First-principles data

MoWS2O2, 2D sheet by GGA-PBEsol -> energy of mixing from WMoO4 and WMoS4 as such sheets 53.29 meV/atom